{"formula": "Ge", "case": "S_Ge-C_Ge, at the measured lattice, charge +1, spin 1/2, about C3v symmetry, nucleus: Ge with 4 Ge at 2.44 to 2.45 Å, 6.37 Å from the atom with the most spin, mean of 3 alike", "xc": "PBEsol on HSE06 geometries", "remark": "the isotropic part lacks core polarization", "⁷³Ge isotropic HF parameter a [MHz]": -1.04, "⁷³Ge dipolar hyperfine constant T (A∥ = a_iso + 2T) [MHz]": -0.58}